First-principles data

Calculations on a Mg-for-Nb substitution (Mg_Nb) in niobium gallium carbide MAX phase (P6_3/mmc) (1 out of 16) with r²SCAN yield a substitution energy E_sub of 1.4 eV.